First-principles data

MgZnO2 [R3m], -2% biaxial strain in the (0001) plane
functional: GLLB-SC
remark: doubtful
mh* (harmonic average over directions): 1.016 mₑ

ZrSn₂SSe₅ [P3m1, #156]
functional: GGA-PBEsol
mh* (harmonic average over directions): 0.748 mₑ